Computed values

At the DD-PBE0 level, an interstitial O2 molecule in amorphous InGaZnO4 of low density (5.24 g/cm³) (at a site beside a void where it rests at charge 0 as a triplet O2 molecule, with O bonded to no metal, and O bonded to no metal) (remark: a learned potential made the glass; not checked against measurements, and a related check on crystals missed; one site in one model) shows a (0/2−) level's depth below the conduction band minimum of 0.85 eV, a (0/−) level's depth below the conduction band minimum of 0.89 eV and a (−/2−) level's depth below the conduction band minimum of 0.80 eV.